Calculated properties

- single gas-phase pair of neutral H and Mn atoms, lowest-energy electronic solution found, vs. two non-interacting atoms: scalar-relativistic MP2 (remark: not checked against measurements; less sure, as one determinant describes the pair poorly) two-body interaction energy at 1.1 Å separation 2.222 eV, two-body interaction energy at 1.2 Å separation 0.901 eV, two-body interaction energy at 1.3 Å separation -0.125 eV
- the reaction Ti(CH3CH(CH3)O)4* + H* → Ti(CH3CH(CH3)O)3* + CH3CH(CH3)OH* on Si-terminated C54-TiSi2(111): r2SCAN+rVV10//rev-vdW-DF2 (remark: the same calculation in rev-vdW-DF2 missed its lab check; the saddle is only one stage's, and another may be higher; DFT didn't follow the whole path) transition-state energy relative to the separately adsorbed reactants 1.85 eV
- Al-adsorbed hcp Ru(10-10) surface with one Al adatom per surface cell, cut leaving the top layer 0.78 Å over the layer below, lateral cell area 92 Å²: LAK + Boltzmann transport (remark: the same calculation in r2SCAN missed its lab check) diffuse scattering fraction 1 - p (0 for specular scattering) 0.673, direction-averaged (ρ − ρ_bulk)·d per surface of a thick film 4.55 μΩ cm nm, (ρ_film − ρ0)·t/2 for a thick film with two identical surfaces, j ∥ [1-210] 5.58 μΩ cm nm, (ρ_film − ρ0)·t/2 for a thick film with two identical surfaces, j ∥ [0001] 3.51 μΩ cm nm, diffuse scattering cross section per defect 19.9 Å², Δ(ρt) relative to the clean surface, per defect per nm² 1.35 μΩ cm nm
- one Co atom on free-standing monolayer 1T-PtSe2 with two Se vacancies, one in each face and as close as they can be, at the transition state for passing through: r2SCAN+rVV10 out-of-plane distance from the center plane of the sheet 1.48 Å, atoms-in-molecules (AIM) charge on Co 0.63 e, Hirshfeld moment on Co 2.14 Bohr magnetons, net spin moment 3 Bohr magnetons, nearest-neighbor Co–Pt distance 2.40 Å, nearest-neighbor Co–Se distance 2.58 Å
- amorphous HfO2 with 6.7×10¹⁴ OH/cm², reaction O-H* + HfCl4 → O-HfCl3* + HCl at a full inhibitor layer of trimethoxy(propyl)silane (bound by Si(nPr)(OMe)3 + H* → SiC5H13O2* + CH4O; 2.5 per nm²), 1.19 nm² supercell: optB88-vdW//r2SCAN+rVV10 (remark: not checked against measurements; from a constrained structure, not a true saddle; one patch of a glass that a learned potential made; the true top may be higher) energy of the transition state with respect to the separated reactants 0.50 eV, barrier height measured from the adsorbed state 1.66 eV, inhibitor-induced shift in transition-state energy (inhibited minus uninhibited surface, each at its best site) 1.99 eV
- reaction CuF⁻(g) → Cu(g) + F⁻(g): ωB97M-V//ωB97X-D3(BJ) (remark: not checked against measurements) energy change on dissociation at 0 K 2.07 eV
- clean GaN(0001)-(2×2) with Ga adatoms, neutral Zn atom on Ga's site, 1.05 nm² surface cell: r2SCAN+rVV10 (remark: the polar slab has an unscreened field) Bader charge of the Zn atom (in an adatom's place) 0.03 e, Bader charge of the Zn atom (in the top atomic layer (a site that bears an adatom)) 1.01 e, Bader charge of the Zn atom (in the top atomic layer (a threefold site)) 1.10 e, Bader charge of the Zn atom (in the third atomic layer) 1.10 e, Bader charge of the Zn atom (in the fifth atomic layer) 1.11 e
- the gas-phase ion-pair formation e⁻ + Mo(NtBu)F → Mo(NtBu)⁺ + F⁻ + e⁻: ωB97M-V//ωB97X-D3(BJ) (remark: not checked against measurements) 0 K thermochemical threshold energy 8.85 eV